SrIrSn in P4/nmm | SevenNet-l3i5 (machine-learned potential) | formation energy -0.5 eV per atom
MnCoTe in F-43m, +3% uniaxial strain along [111], other dimensions held | PET-OMat-S (machine-learned potential) | energy relative to the unstrained cell 7.793 meV/atom | uniaxial stress, positive in tension 4.836 GPa